Calculated properties

Calculations on YAg₂ (I4/mmm) with DFT-r2SCAN yield a lowest q = 0 optical phonon frequency ν_opt (minus sign if imaginary) of 102.3 1/cm, a phonon resistivity ρph perpendicular to c at T = 300 K of 10.99 uOhm cm, an e-ph resistivity at 300 K (I ∥ c) of 11.37 uOhm cm, an e-ph coupling constant of 0.190 and an electronic mean free path ℓ at 300 K of 16.07 nm.

With DFT-r2SCAN, we obtain for SnHg₂TeSSe (P2₁) a computed minimum vertical band gap of 1.652 eV.

Calculations on Al₃Ga₂As₅ (Imm2) with DFT-HSE06 yield a computed energy gap of 2.08 eV.

With DFT-HSE06, we obtain for HgZn₄S₂Te₃ (R3m) a computed energy gap of 0.28 eV.

Calculations on ZnPbSn₂Te₄ (P2/m) with DFT-PBEsol (remark: without LO-TO splitting) yield a highest-frequency Γ mode without LO–TO splitting of 125 1/cm.

Calculations on MoAl₄ (R3̄m) with DFT-PBEsol yield a lowest q = 0 optical phonon frequency ν_opt (minus sign if imaginary) of 78.96 1/cm.

Calculations on Ca2CdZn3Se6 (P3m1) with TASK yield a hole eff. mass (directional harmonic avg.) of 0.607 m₀.

Calculations on Ag₂In₂Se₃S (Pm) with LAK (remark: doubtful: it includes the strain energy of another functional's geometry) yield an enthalpy of formation of -0.56 eV atom⁻¹.

Calculations on Ba4As2HBr (R-3m) (+1.5% biaxial strain in the (0001) plane) with DFT-r2SCAN yield a strain energy of 2.063 meV atom⁻¹ and an average in-plane normal stress (+ tensile, − compressive) of 0.600 GPa.

Calculations on Zr₂VCr (R3̄m) with DFT-r2SCAN (remark: doubtful) yield a volume of 19.0 Å3/atom.

Calculations on Se (C2/m) (P = 4 GPa) with vdW-DF yield a lowest q = 0 optical phonon frequency ν_opt (minus sign if imaginary) of 42.07 1/cm.

Calculations on Mg₅TiAl₂ (C222) with DFT-HSE06 yield a volume of 20.0 Å3/atom.